| crystal | space group | case | theory | result |
|---|---|---|---|---|
| Mg₂YSi₂ | P4/mmm | biaxial ε_∥ = +1.6%, (001) plane | r2SCAN meta-GGA | density of states within about 0.2 eV of the Fermi energy 0.307 states/eV per atom; strain energy E_s 5.397 meV/atom; mean in-plane stress σ_∥ (positive = tensile) 2.568 GPa |
| NbAg₂Au | I4/mmm | - | DFT (PBEsol) | density of states within about 0.2 eV of the Fermi energy 0.527 states/eV per atom; Fermi velocity averaged over the Fermi surface 3.708 10⁵ m/s; G_H 45.98 GPa; E_Hill 126.4 GPa; elastic stiffness constant C11 228.0 GPa; elastic stiffness constant C12 116.0 GPa |
| WOBr₃ (tungsten oxytribromide) | C2/m | uniaxial [100] strain of +1% | r2SCAN meta-GGA | density of states within about 0.2 eV of the Fermi energy 0.888 states/eV per atom |
| epsilon-Hf₃N₂ | - | - | HSE06+D3(BJ) | density of states within about 0.2 eV of the Fermi energy 0.204 states/eV per atom |
| Ti₂CAs | R3̄m | - | HSE06 hybrid DFT | density of states within about 0.2 eV of the Fermi energy 0.442 states/eV per atom; Fermi velocity averaged over the Fermi surface 4.753 10⁵ m/s |
| Y₃Zn₂Al | P4/mmm | - | HSE06 hybrid DFT | density of states within about 0.2 eV of the Fermi energy 0.542 states/eV per atom; G_H 41.92 GPa; E_Hill 102.9 GPa; elastic stiffness constant C11 95.61 GPa; elastic stiffness constant C12 43.41 GPa; elastic stiffness constant C13 49.18 GPa |
| Ti₄GaSi | I422 | - | r2SCAN meta-GGA | density of states within about 0.2 eV of the Fermi energy 0.796 states/eV per atom; direction-averaged Drude plasma frequency 3.566 eV; in-plane Drude plasma frequency 2.800 eV; Drude plasma energy ħω_p along the c axis 4.740 eV; mean ρ_0 × λ over crystal directions 13.33 10⁻¹⁶ Ω m²; ρλ figure of merit for basal-plane transport 19.94 10⁻¹⁶ Ω m² |
| B19 VPt | Pmma | uniaxial [001] strain of +1.5% | HSE06 hybrid DFT | density of states within about 0.2 eV of the Fermi energy 0.780 states/eV per atom; Fermi velocity averaged over the Fermi surface 4.135 10⁵ m/s; strain energy E_s 2.879 meV/atom; σ_uniaxial (tensile > 0) 3.609 GPa |